Calculated properties

Task: estimate the DFT-HSE06 result for Zn₂SnGeW₂O₁₂ (space group P-3, No. 147) (remark: doubtful: it includes the strain energy of another functional's geometry).
Answer: ZnSnWO₆–ZnGeWO₆ mixing energy (P-31c endmembers as reference) -0.207 meV per atom